First-principles data

AlNbO3 (Cm), interstitial H atom (H(i)) by the study of a defect (r2SCAN, against HSE06's band edges) => defect's formation energy in mid-gap, under the growth that favours it 2.06 eV